DFT results

formula & symmetry & functional & result \\
\hline
Sr2AlGe2 & C2/m & DFT (r2SCAN) & ε″ (interband, 3 eV) 13; ε″ (interband, 5 eV) 6.2 \\
TaFe₂Al₅ & #139 & DFT (r2SCAN) & ε″ (interband, 0.5 eV) 44; ε″ (interband, 0.75 eV) 41; ε″ (interband, 1 eV) 33; ε″ (interband, 1.25 eV) 35; ε″ (interband, 1.5 eV) 31; ε″ (interband, 2 eV) 23 \\
Ru₅Pt & #189 & DFT (r2SCAN) & ε″ (interband, 3 eV) 34; ε″ (interband, 5 eV) 7.8 \\
Sr₂AgGe₂ & #12 & DFT (r2SCAN) & ε″ (interband, 0.5 eV) 8.9; ε″ (interband, 0.75 eV) 6.9; ε″ (interband, 1 eV) 9.1; ε″ (interband, 1.25 eV) 13; ε″ (interband, 1.5 eV) 14; ε″ (interband, 2 eV) 11 \\
TbTc2 & P63/mmc & DFT (r2SCAN) & ε″ (interband, 0.5 eV) 111; ε″ (interband, 0.75 eV) 91; ε″ (interband, 1 eV) 66; ε″ (interband, 1.25 eV) 51; ε″ (interband, 1.5 eV) 42; ε″ (interband, 2 eV) 30 \\
LaNb₂Os₂ & #139 & DFT (r2SCAN) & ε″ (interband, 0.5 eV) 54; ε″ (interband, 0.75 eV) 31; ε″ (interband, 1 eV) 26; ε″ (interband, 1.25 eV) 22; ε″ (interband, 1.5 eV) 27; ε″ (interband, 2 eV) 21 \\
Hf3InC2 & P63/mmc & DFT (r2SCAN) & ε″ (interband, 3 eV) 13; ε″ (interband, 5 eV) 10 \\
Sr2Mg3Rh2 & C2/m & DFT (r2SCAN) & ε″ (interband, 0.5 eV) 77; ε″ (interband, 0.75 eV) 43; ε″ (interband, 1 eV) 25; ε″ (interband, 1.25 eV) 20; ε″ (interband, 1.5 eV) 16; ε″ (interband, 2 eV) 12 \\
Ti₂Co₄Ga₃ & #164 & DFT (r2SCAN) & ε″ (interband, 3 eV) 22; ε″ (interband, 5 eV) 10 \\
SmAu₂Al₂ & #129 & DFT (r2SCAN) & ε″ (interband, 0.5 eV) 54; ε″ (interband, 0.75 eV) 28; ε″ (interband, 1 eV) 27; ε″ (interband, 1.25 eV) 28; ε″ (interband, 1.5 eV) 18; ε″ (interband, 2 eV) 11 \\
NpNi₂Si₂ & #139 & DFT (r2SCAN) & ε″ (interband, 0.5 eV) 60; ε″ (interband, 0.75 eV) 44; ε″ (interband, 1 eV) 27; ε″ (interband, 1.25 eV) 17; ε″ (interband, 1.5 eV) 14; ε″ (interband, 2 eV) 14 \\
GaNbS₂ & #187 & DFT (r2SCAN) & ε″ (interband, 3 eV) 9.5; ε″ (interband, 5 eV) 15 \\